Simulation summary

zinc-blende ZnS, substitutional Sc on the Zn site (ScZn), charge +1, atom: S with 3 Zn at 2.38 Å and 1 Sc at 2.44 Å, 2.4 Å from the defect
functional: PBEsol ΔSCF on r2SCAN geometries
remark: such values missed their lab check, which had only other elements
core-level S 2p binding-energy shift (relative to the perfect crystal): 0.43 eV